| crystal | space group | case | method | remark | isotropic ²⁹Si hyperfine coupling a [MHz] | axial ²⁹Si hyperfine coupling b (A∥ = a + 2b) [MHz] |
|---|---|---|---|---|---|---|
| c-silicon | - | substitutional palladium (Pd_Si), charge -1, spin 1/2, about C1 symmetry, nucleus: Si with 4 Si at 2.35 to 2.38 Å, 3.67 Å from the atom with the most spin, mean of 2 alike | PBEsol on HSE06 geometries | not the lowest state that a search found; the ground state is unsure; rough, as it's sensitive to the k-mesh; the isotropic part lacks core polarization | -11.6 | -1.74 |
| 4H-SiC | P63mc | As on Si's site next to a vacancy of C, 4H polytype, charge +2, spin 1/2, on the hexagonal site of C and the hexagonal site of Si, about C3v symmetry, nucleus: Si with 4 C at 1.88 to 1.91 Å, 6.16 Å from the atom with the most spin, mean of 3 alike | PBEsol on HSE06 geometries | the isotropic part lacks core polarization | -9.34 | -0.85 |
| alpha-quartz silicon dioxide | P3_221 | substitutional fluorine on the oxygen site complexed with a vacancy on the oxygen sublattice (F_O–V_O), charge 0, spin 1/2, about C1 symmetry, nucleus: Si with 2 O at 1.65 Å and 1 Si at 2.40 Å, part of the defect and with the most spin | HSE06 hybrid DFT | the isotropic part lacks core polarization | -608 | -68.0 |
| β-silicon nitride | - | substitutional phosphorus on the silicon site complexed with substitutional phosphorus on the silicon site (P_Si–P_Si), charge +1, spin 1/2, about C1 symmetry, nucleus: Si with 4 N at 1.72 to 1.76 Å, 3.02 Å from the atom with the most spin | r2SCAN on HSE06 geometries | this charge is never the stable one; the isotropic part lacks core polarization | -24.4 | -1.49 |